Formula  Case  Method  Remark  Initial-state B 1s binding-energy shift from the perfect crystal (one atom 1.1 Å from the defect's centre) [eV]  Initial-state B 1s binding-energy shift from the perfect crystal (one atom 2.0 Å from the defect's centre) [eV]  Initial-state B 1s binding-energy shift from the perfect crystal (one atom 2.2 Å from the defect's centre) [eV]  Initial-state B 1s binding-energy shift from the perfect crystal (one atom 2.6 Å from the defect's centre) [eV]  Initial-state B 1s binding-energy shift from the perfect crystal (one atom 2.9 Å from the defect's centre) [eV]  Initial-state B 1s binding-energy shift from the perfect crystal (one atom 3.0 Å from the defect's centre) [eV]
h-boron nitride  nearest-neighbor Al_B–B_N pair, +2 charge state, lattice parameters fixed at experimental values  DFT (r2SCAN)  such values missed their lab check, which had only other elements  3.45  2.29  1.22  1.63  2.09  1.74